Computed values

Q: What does VASP (PBEsol with hybrid band edges) give for AlSb with Ge impurities at 10^18 cm⁻³, grown at 800 °C under conditions corresponding to 0.5 on a scale from anion-poor (0) to anion-rich (1)?
A: The log10 of the holes per cm³ is 17.89, the log10 of the solubility per cm³ is 19.93 and the supersaturation is -0.545 eV.

Q: What does VASP (PBEsol) give for GaSe with N impurities at 10^18 cm⁻³, grown at 900 °C under conditions corresponding to 0.75 on a scale from anion-poor (0) to anion-rich (1)?
A: The log10 of the holes per cm³ is 16.85, the acceptor level is 0.152 eV, the log10 of the compensating charge per cm³ is 17.49 and the supersaturation is 0.745 eV.

Task: estimate the VASP (PBEsol) result for SnSe, doped with 10^19.6 cm⁻³ Na, grown at 700 °C with anion share 1.
Answer: log10 of the holes per cm³ 20.50, log10 of the compensating charge per cm³ 15.72, log10 of the solubility per cm³ 20.87 and supersaturation -0.412 eV

Task: estimate the VASP (PBEsol with hybrid band edges) result for MoS$_{2}$ with Nb impurities at 10^19.8 cm⁻³, grown at 600 °C under conditions corresponding to 0.1 on a scale from anion-poor (0) to anion-rich (1).
Answer: log10 of the holes per cm³ 18.65, acceptor level 0.177 eV and supersaturation 0.143 eV

Q: What does VASP (PBEsol with hybrid band edges) give for SnO, doped with 10^19.7 cm⁻³ Na, grown at 270 °C with anion share 1?
A: The log10 of the holes per cm³ is 19.61 and the log10 of the compensating charge per cm³ is 14.35.

Q: What does HSE (33% exact exchange) defect energies in mass action give for SnS with 10% SnSe, doped with 10^17 cm⁻³ Li, grown at 400 °C with anion share 1?
A: The log10 of the holes per cm³ is 18.63 and the log10 of the compensating charge per cm³ is 12.12.

Task: estimate the HSE (25% exact exchange, 33% in cubic BN) defect energies in mass action result for diamond (C), doped with 10^19.7 cm⁻³ B, grown at 1700 °C.
Answer: log10 of the holes per cm³ 18.20 and supersaturation -0.0899 eV

Task: estimate the VASP (PBEsol) result for SnS with Na impurities at 10^19.6 cm⁻³, grown at 550 °C under conditions corresponding to 1 on a scale from anion-poor (0) to anion-rich (1).
Answer: log10 of the holes per cm³ 19.92, log10 of the compensating charge per cm³ 13.19 and supersaturation -0.328 eV

Q: What does our DFT code (r2SCAN) give for 500 °C-grown InAs + 47% GaAs alloy (anion share 1, Zn dopant at 10^16.6 atoms/cm³)?
A: The log10 of the holes per cm³ is 16.62, the acceptor level is 0.0188 eV, the log10 of the solubility per cm³ is 19.42 and the supersaturation is -0.604 eV.

Q: What does VASP (PBEsol with hybrid band edges) give for silicon containing 10^20 gallium atoms per cm³, grown in a 10^−2.5 bar hydrogen atmosphere at 1200 °C and then heat-treated at 400 °C?
A: The log10 of the holes per cm³ is 20.00, the log10 of the solubility per cm³ is 20.04 and the supersaturation is -0.0254 eV.

Task: estimate the DFT code (r2SCAN) result for 4H-SiC grown at T = 2100 °C with anion share 1 and doped with Al to 10^20.2 cm^-3.
Answer: log10 of the holes per cm³ 19.77 and supersaturation -0.381 eV

Q: What does VASP (PBEsol) give for 1000 °C-grown GaP + 24% GaAs alloy (anion share 0.8, Zn dopant at 10^19 atoms/cm³)?
A: The log10 of the holes per cm³ is 19.00, the log10 of the solubility per cm³ is 20.43 and the supersaturation is -0.705 eV.

Q: What does VASP (PBEsol) give for MoS$_{2}$ grown in a hydrogen ambient (10^0 bar, 1100 °C, anion share 0.75) with P at a doping level of 10^20.62 cm⁻³ (remark: hydrogen from H2 or its compound with the anion, whichever gives it the lower chemical potential)?
A: The log10 of the holes per cm³ is 20.32, the log10 of the compensating charge per cm³ is 20, the log10 of the solubility per cm³ is 18.79 and the supersaturation is 0.784 eV.

Task: estimate the VASP (PBEsol) result for aluminum-doped 4H-SiC with a doping concentration of 10^20 cm⁻³, annealed at 1200 °C after growth at 1800 °C, an anion share of 1 and a hydrogen pressure of 10^−1 bar (remark: hydrogen from H2 or its compound with the anion, whichever gives it the lower chemical potential).
Answer: log10 of the holes per cm³ 19.40, acceptor level 0.160 eV and supersaturation -0.314 eV

Q: What does HSE (33% exact exchange) defect energies in mass action give for 550 °C-annealed GaP with a GaAs content of 24% and beryllium doping of 10^17.25 cm⁻³ (growth conditions: 800 °C, anion share 0.4, 10^−1 bar hydrogen)?
A: The log10 of the holes per cm³ is 17.22 and the supersaturation is -0.799 eV.

Q: What does our DFT code (r2SCAN) give for Ge, doped with 10^20.4 cm⁻³ Ga and 10^20 cm⁻³ Sn, grown at 900 °C?
A: The log10 of the holes per cm³ is 20.40 and the acceptor level is 0.00847 eV.

Task: estimate the VASP (PBEsol with hybrid band edges) result for ZnTe with As impurities at 10^19.95 cm⁻³, grown at 1000 °C under conditions corresponding to 0.22 on a scale from anion-poor (0) to anion-rich (1).
Answer: log10 of the holes per cm³ 19.84, acceptor level 0.0495 eV, log10 of the compensating charge per cm³ 19.27 and supersaturation 0.183 eV

Q: What does VASP (PBEsol with hybrid band edges) give for a crystal of GaAs with magnesium doping of 10^17.6 per cm³, thermally annealed at 550 °C following 720 °C growth at anion share 0.5 under hydrogen at 10^−1 bar?
A: The log10 of the holes per cm³ is 17.55, the acceptor level is 0.0203 eV, the log10 of the compensating charge per cm³ is 13.56 and the supersaturation is -0.311 eV.

Q: What does VASP (PBEsol with hybrid band edges) give for 400 °C-annealed GaAs with an InAs content of 50% and zinc doping of 10^19.85 cm⁻³ (growth conditions: 900 °C, anion share 0.7, 10^−1 bar hydrogen)?
A: The log10 of the holes per cm³ is 19.79, the acceptor level is 0.0192 eV, the log10 of the compensating charge per cm³ is 18.7 and the supersaturation is -0.179 eV.

Task: estimate the VASP (PBEsol with hybrid band edges) result for CuI with Zn impurities at 10^15.1 cm⁻³, grown at 300 °C under conditions corresponding to 1 on a scale from anion-poor (0) to anion-rich (1).
Answer: log10 of the holes per cm³ 19.34 and acceptor level 0.150 eV

Q: What does our DFT code (r2SCAN) give for germanium (dopant: aluminum, concentration: 10^20.22 atoms/cm³, growth temperature: 900 °C)?
A: The log10 of the holes per cm³ is 20.22 and the supersaturation is -0.488 eV.

Task: estimate the DFT code (r2SCAN) result for Ge, doped with 10^20.7 cm⁻³ Ga, grown at 720 °C.
Answer: log10 of the holes per cm³ 20.70

Q: What does our DFT code (r2SCAN) give for MoS2 with 5% WS2, doped with 10^20.6 cm⁻³ Ta and 10^16.3 cm⁻³ O, grown at 800 °C with anion share 0 and 10^−4 bar of hydrogen, annealed at 675 °C (remark: hydrogen from H2 or its compound with the anion, whichever gives it the lower chemical potential)?
A: The log10 of the holes per cm³ is 20.60 and the supersaturation is -0.0472 eV.

Task: estimate the VASP (PBEsol with hybrid band edges) result for WSe$_{2}$ with Nb impurities at 10^20.7 cm⁻³, grown at 1100 °C under conditions corresponding to 0.55 on a scale from anion-poor (0) to anion-rich (1).
Answer: log10 of the holes per cm³ 20.70, acceptor level 0.139 eV, log10 of the solubility per cm³ 20.86 and supersaturation -0.107 eV